First-principles data

With rev-vdW-DF2//r2SCAN+rVV10, we obtain for bis(ethylcyclopentadienyl)ruthenium adsorbed on a full inhibitor layer of 3-hexyne (bound by hexyne → C6H9* + ½ H2; 3.4 per nm²), less one molecule per cell, on bare Co(0001) (1.47 nm² cell) (remark: not checked against measurements) an energy change on adsorption of the intact molecule (negative if bound) of -0.72 eV.
Calculations on tungsten diffusing by the vacancy mechanism in diniobium nitride in P-31m, trigonal (substitutional on the Nb site, paired with V_Nb) with r²SCAN (remark: not checked against measurements; activation energies built on it missed their lab check) yield a migration barrier within the (001) plane of 3.62 eV, an upper-bound activation energy for migration in three dimensions of 3.74 eV and a peak energy of the highest impurity–vacancy exchange step, measured from the most strongly bound impurity–vacancy pair of 3.62 eV.
With HSE06 on r2SCAN geometries, we obtain for an H atom (neighbours Zn at 1.67 Å (which has 3 O), In at 2.14 Å (5 O); nearest O at 2.39 and 2.71 Å) at an O vacancy holding one H (charge 0; as H on metal; the missing O was bonded to 3 In and 1 Zn; nearest metals In at 1.9 Å, Ga at 1.9 Å, In at 2.5 Å, In at 3.0 Å and Zn at 3.0 Å) in a-In–Ga–Zn–O with cation ratio In:Ga:Zn = 4:1:1 (remark: a learned potential made the glass; the structure isn't a minimum in HSE06; it may ionize in a larger cell; this form is never the stable one in HSE06) a s contribution to the local spin moment in the PAW sphere of 0.022 electrons.
With r2SCAN+rVV10 on r2SCAN geometries, we obtain for interstitial Mo in amorphous AlN (Fermi level at the middle of the band gap) (remark: not checked against measurements; a learned potential made the glass) an energetically favoured charge state of 1 e.
With HISS, we obtain for an N vacancy in the near-interface region of a SiO2/Si3N4 heterostructure (5.0 Å deep in the a-Si3N4 layer measured from interface 2, bonded to 3 Si) (remark: one site in one model; the glass itself may hold the carrier; not converged with the cell's size; the same calculation in HSE06 missed its lab check) a (-1/-2) charge transition level above the a-Si3N4 VBM of 4.93 eV.
With ωB97X-D3(BJ), we obtain for gaseous Mo(OH)3 (name: trihydroxomolybdenum) a centre-to-ligand Mo–O distance of 1.899 angstrom and an O–Mo–O valence angle of 120 °.
With PBEsol ΔSCF on r2SCAN+rVV10 geometries, we obtain for a Cl atom (bonded to Al, and to Si of the surface; one of 2 alike) of intact adsorbed AlCl3 on bare Si(100), with buckled dimers (p(2×2)) (coverage 0.85 per nm²) (remark: not checked against measurements) a Cl 2p3/2 binding energy shift relative to Cl bonded to Al in gas-phase AlCl3 of -1.68 eV.
Calculations on an In atom (bonded to 5 O; 3.48 Å from the defect) at interstitial H (charge -1; as H on metal; nearest metals In at 1.8 Å, Ga at 2.7 Å, Zn at 2.8 Å, Ga at 3.1 Å and In at 3.3 Å) in amorphous InGaZnO4 with a low mass density of 4.75 g cm⁻³ with r²SCAN (remark: such values missed their lab check, which had only other elements; a learned potential made the glass; usually not the lowest form at this charge) yield a ¹¹⁵In quadrupolar coupling constant C_Q of 252 MHz and a quadrupole asymmetry parameter η of 0.45.
With binary-encounter-Bethe (BEB) theory on Hartree-Fock orbitals with an ωB97M-V threshold, we obtain for gaseous MnOCl2 (name: dichlorooxomanganese) (remark: not checked against measurements; its ionization threshold is unsure; Hartree-Fock's electronic state may differ from DFT's) a total electron-impact ionization cross section at 12 eV of 0.0512 Å², a total electron-impact ionization cross section at 15 eV of 0.904 Å², a total electron-impact ionization cross section at 20 eV of 3.09 Å², a total electron-impact ionization cross section at 30 eV of 6.19 Å², a total electron-impact ionization cross section at 50 eV of 8.93 Å² and a total electron-impact ionization cross section at 70 eV of 9.63 Å².
Calculations on gaseous SnClI⁻ (doublet, anion of: chloroiodotin) with ωB97X-D3(BJ) yield an E_ZPE of 0.033 eV.
Calculations on the reaction O-H* + SnI4 → O-SnI3* + HI (first ligand exchange) on hydroxylated β-Ga2O3 substrate, (010) face, OH site density 5.8 nm^-2 (terminal) and 5.8 nm^-2 (bridging) (1.37 nm² surface cell) with r2SCAN+rVV10 yield a d_Sn-O (new bond, final state) of 1.97 angstrom.
Calculations on the first intermediate in the aqueous cleavage of the Si-N bond of Si(OSiH3)3-NHSiH3 (a cluster model of silicon oxynitride) by water (helped by H3PO4) (3 further explicit waters, etchant at 1 mol/L, associative path; at this point: adduct) with ωB97M-V/SMD//B3LYP-D4 yield a Wiberg bond index (WBI) for the Si-N bond to the departing group of 0.44, an IAO net charge q(Si) of the central atom of 1.86 e and a leaving-nitrogen IAO charge of -0.94 e.
Calculations on HF attack on SiH(NH2)2–NHSiH3 (molecular model of hydrogen-rich SiN_x or polysilazane) in water with cleavage of the Si–N bond (associative pathway, 3 additional explicit waters, etchant concentration 1 mol/L) with ωB97M-V/C-PCM//B3LYP-D4 (remark: this method missed its lab check; the change with temperature is unreliable; probably overstates the barrier, as another protonated group would leave first; ωB97M-V's Si-N barriers are far below those from measured etch rates) yield a decadic logarithm of the Eyring–Polanyi rate per bond in s⁻¹ at 80 °C with etchant at 1 mol dm⁻³ of 2.8.
Calculations on an isolated pair of neutral Ni and Nb atoms (lowest electronic state found, classical scattering by the repulsive part of the potential, by centre-of-mass energy) with scalar-relativistic ωB97M-V (remark: not checked against measurements) yield an elastic momentum-transfer cross section Qm at 100 eV of 3.66 Å², an elastic momentum-transfer cross section Qm at 300 eV of 2.37 Å², an elastic momentum-transfer cross section Qm at 1000 eV of 1.36 Å² and an elastic momentum-transfer cross section Qm at 3000 eV of 0.729 Å².
Calculations on the reaction CH3C* → CH3* + C* on Mo(111) with optB88-vdW//rev-vdW-DF2 (remark: the same calculation in rev-vdW-DF2 missed its lab check) yield an activation barrier relative to the adsorbed reactant of 1.04 eV.
Calculations on a regular silicon-silicon bond near the interface of SiO2 with (001) silicon (structural model 2) (site bonded to 2 O + 2 Si, 1.9 Å into Si from interface 1) with HSE06 (remark: one site in one model; shallow levels aren't counted) yield a stable defect charge state q from VBM to CBM of Si of 0.00 e.